Calculated properties

- orthorhombic Mg4SSe2Te (C222), +1.6% uniaxial deformation along [001]: DFT (PBEsol) m_e* 0.20 m0
- monoclinic AlIn2PAs2 (Pm), +1% uniaxial deformation along [001]: r2SCAN meta-GGA m_e* 0.07 m0
- C4H6 (C2/m): DFT-LDA m_e* 0.86 m0
- monoclinic AlWO4 (C2/m), +3% isotropic strain within the (100) plane: r2SCAN-L (remark: doubtful) m_e* 2.43 m0
- tetragonal BSb (P4_2/mnm), applied [110]–[001] shear of +2.4%: TASK m_e* 0.36 m0
- Pb2ZrO2Se2 (I4/mmm): mBJ m_e* 0.37 m0
- monoclinic Ta2Mg2O7 (C2/m): r2SCAN meta-GGA m_e* 1.81 m0
- tetragonal Ga2Te3 (I4_1md): DFT (PBEsol) m_e* 0.33 m0 [measured: Ga2Te3 (α, cubic, F-43m): electron mass 0.39 m_e]
- SnGeO4 (Cmmm): TPSS m_e* 0.18 m0
- rhombohedral Al7Sb5As2 (R3m), +2% isotropic strain within the (0001) plane: r2SCAN meta-GGA m_e* 0.21 m0
- trigonal WZrCaO6 (P312): r2SCAN meta-GGA m_e* 2.46 m0
- monoclinic Ag3ScAs2O8 (C2/m): r2SCAN meta-GGA m_e* 0.38 m0